Within r2SCAN, AlNbTa2 [P4/mmm] is found to have a volume of 17.4 Å³/atom.
Ti5Sn2N3 [R-3m] was studied in r2SCAN, where its volume equals 13.3 Å³/atom.